First-principles data

## Ba2Mg12Al7 (P-3, #147)
DFT-r2SCAN results
mean Bader charge (Ba): 1.14 e
mean Bader charge (Mg): 1.34 e
mean Bader charge (Al): -2.63 e

## PdRhTe (Pnma)
DFT-r2SCAN results
colour CIELAB (L*): 80
colour CIELAB (a*): -1
colour CIELAB (b*): 5
colour CIELAB (C*): 5

## CaAl12Si4O27 (P-3, #147)
DFT-r2SCAN results
elastic constant (C11): 421 GPa
elastic constant (C12): 140 GPa
elastic constant (C13): 121 GPa
elastic constant (C33): 418 GPa
elastic constant (C44): 137 GPa
elastic constant (C14): -3.8 GPa

## RbGdW2O8 (C2/c, #15)
DFT-r2SCAN results
mean spins with what they induce (Gd): 7 μB

## LaPrCr2O8 (I-4m2, #119)
r²SCAN+U results
formation energy: -2.75 eV per atom

## RhAs2 (P21/c, #14)
r²SCAN shifted to the HSE06 gap results
refractive index at 589 nm (along b): 4.34
refractive index at 589 nm (at 17° from a): 4.69
refractive index at 589 nm (at 41° from c): 5.34

## Ba2AuGa7 (P4mm)
DFT-r2SCAN results
permittivity at 633 nm (ε1): -3.1
permittivity at 633 nm (ε2): 22

## Li4CeSm3S8 (R-3m, #166)
r²SCAN shifted to the HSE06 gap results
refractive index at long wavelengths: 2.17
electronic permittivity: 4.71
refractive index at 589 nm: 2.24
birefringence at long wavelengths: 0.087
birefringence at 589 nm: 0.101
onset of direct absorption at 1 per μm: 2.96 eV

## YTi2Al5 (I4/mmm, #139)
DFT-r2SCAN results
mean Bader charge (Y): 1.25 e
mean Bader charge (Ti): 0.81 e
mean Bader charge (Al): -0.58 e

## Hf3NiAu2Zn3 (P-62m, #189)
DFT-r2SCAN results
nearest neighbours (Ni–Zn): 2.49 Å
nearest neighbours (Au–Zn): 2.70 Å
nearest neighbours (Hf–Ni): 2.71 Å

## CsCdInBr4 (P21/m, #11)
r²SCAN+rVV10 results
electrons per atom (filled shells, Cs 5p): 6.0
band centre from the valence band top (filled shells, Cs 5p): -7.63 eV
electrons per atom (filled shells, Cd 4d): 10
band centre from the valence band top (filled shells, Cd 4d): -8.11 eV
electrons per atom (filled shells, In 5s): 1.9
band centre from the valence band top (filled shells, In 5s): -2.38 eV

## KCmGeS4 (P21, #4)
r²SCAN+rVV10 results
electron mass (along b): 0.74 m_e
electron mass (at 5° from a): 1.8 m_e
electron mass (at 5° from the normal to the ab plane): 10 m_e

## Li2MnSn3O8 (R-3m)
r²SCAN+U shifted to the HSE06 gap results
calculated onset above band gap: 2.43 eV
onset of direct absorption at 10 per μm: 5.17 eV
direct absorption at 589 nm: 0.00 per μm
efficiency of an ideal solar cell 0.5 μm thick by direct absorption: 2.1 %

## SrAg5Zn7 (Imm2)
DFT-r2SCAN results
volume: 17.8 Å³ per atom

## Zn4Se3S (R3m, #160)
DFT-r2SCAN results
electron effective mass: 0.16 electron masses

## NaTaF6 (Fm-3m, #225)
r²SCAN shifted to the HSE06 gap results
onset of direct absorption at 10 per μm: 9.19 eV
direct absorption at 589 nm: 0.00 per μm
efficiency of an ideal solar cell 0.5 μm thick by direct absorption: 0.0 %

## Sc4RuAl (F-43m, #216)
DFT-r2SCAN results
colour CIELAB (L*): 80
colour CIELAB (a*): -2
colour CIELAB (b*): 1
colour CIELAB (C*): 2

## Ba6BiSb2As (P21/c, #14)
r²SCAN+rVV10 results
distance to the next valence band: 0.00 eV

## ScCo12B6 (R-3m)
DFT-r2SCAN results
field gradient Vzz (Sc): -2.24 ×10²¹ V/m²
field gradient's asymmetry (Sc): 0.00
quadrupole coupling size (Sc): 11.9 MHz
highest NQR line (Sc): 2.55 MHz
field gradient Vzz (B): 0.80 ×10²¹ V/m²
field gradient's asymmetry (B): 0.67

## Zr2TiS6 (C2/m, #12)
r²SCAN+rVV10 results
hole mass (along [10−1]): 0.31 m_e
hole mass (along b): 2.6 m_e
hole mass (at 25° from [101]): 2.6 m_e

## LiAcAgGe2 (I-4m2, #119)
DFT-r2SCAN results
reflectance (450 nm): 42 %
reflectance (550 nm): 40 %
reflectance (633 nm): 41 %
reflectance (650 nm): 42 %

## Hf6CoTe2 (P-62m, #189)
DFT-r2SCAN results
states at the Fermi level per eV per atom of its element (Hf 5d): 0.57
states at the Fermi level per eV per atom of its element (Co 3d): 0.47
states at the Fermi level per eV per atom of its element (Te 5s): 0.010
states at the Fermi level per eV per atom of its element (Te 5p): 0.036

## LiIn2AsO6 (R3, #146)
DFT-r2SCAN results
electron effective mass: 0.30 electron masses

## La2IrPdZn (P4/nmm, #129)
DFT-r2SCAN results
unscreened plasma energy of free electrons: 3.37 eV
least unscreened plasma energy over polarisations: 2.02 eV
lowest plasmon: 11.30 eV
plasmonic quality −ε1/ε2 at 633 nm: 0.17
sunlight absorbed by an opaque piece: 43 %
daylight through a 10 nm film: 26 %

## YbAg3Al2 (Cmmm, #65)
DFT-r2SCAN results
unscreened plasma energy of free electrons: 4.79 eV
least unscreened plasma energy over polarisations: 4.43 eV
lowest plasmon: 10.90 eV
plasmonic quality −ε1/ε2 at 633 nm: 0.46
sunlight absorbed by an opaque piece: 33 %
daylight through a 10 nm film: 35 %

## Cu2PtBr5 (P1, #1)
r²SCAN+rVV10 results
electron density of states mass: 3.1 m_e
effective density of conduction states at 300 K: 1.4e+20 per cm³
distance to the next conduction band of its spin: 0.69 eV
hole mass: 2.5 m_e
hole density of states mass: 6.2 m_e
effective density of valence states at 300 K: 3.8e+20 per cm³

## CsHoSiS4 (P212121, #19)
r²SCAN+rVV10 results
electrons per atom (filled shells, Cs 5p): 6.0
band centre from the valence band top (filled shells, Cs 5p): -7.36 eV
electrons per atom (filled shells, Ho 5d): 1.7
electrons per atom (filled shells, Si 3p): 2.2
electrons per atom (filled shells, S 3p): 4.8
band centre from the valence band top (filled shells, S 3p): -1.81 eV

## LaMgZn2 (P63/mmc, #194)
DFT-r2SCAN results
states at the Fermi level per eV per atom of its element (La 5d): 0.76
states at the Fermi level per eV per atom of its element (La 4f): 0.093
states at the Fermi level per eV per atom of its element (Zn 3d): 0.007

## CsRhF5 (Imma, #74)
DFT-r2SCAN results
distance to the next valence band of its spin: 0.06 eV

## KNaSe (Pnma, #62)
DFT-HSE06 results
calculated least direct gap: 3.11 eV
calculated band gap with spin-orbit coupling: 3.03 eV

## LiTlPuCl6 (P-31c, #163)
r²SCAN+U results
other spins edge below the valence band top: 0.02 eV
other spins edge above the conduction band bottom: 1.09 eV

## Ti2VMn5B2 (P4/mbm, #127)
DFT-r2SCAN results
resistivity times mean free path along worst axis: 40.2 ×10⁻¹⁶ Ω m²
spin polarisation of current: -6 %